First-principles data

When a Ga atom (in C2H6Ga; bonded to 2 C, and to 2 O of the surface) of the adsorbed product of the step O-H* + GaMe3 → O-GaMe2* + CH4 on hydroxyl-covered m-ZrO2(-111) with terminal OH at 2.3/nm², bridging OH at 2.3/nm² and H2O at 2.3/nm² (coverage 0.75 × 10¹⁴ cm⁻²) is calculated with r2SCAN on r2SCAN+rVV10 geometries (remark: the product may have lower forms), the Bader effective charge of gallium in the ground state is 1.50 e, the Bader charge on Ga in the core-hole state, including the charge of the hole is 1.82 e and the adsorbate Bader electron gain in the core-hole state (overstates charge transfer) is 0.23.

When the vacancy-zinc pair (V_{P}–Zn_{Ga}) in gallium phosphide (charge state 0) is calculated with r²SCAN (remark: the vacancy's electrons may be shared out unevenly), the mean Bader charge per atom for 3 Ga atoms lying 4.7 Å from the defect center is 0.80 e and the mean Bader charge per atom for 2 P atoms lying 5.0 Å from the defect center is -0.79 e.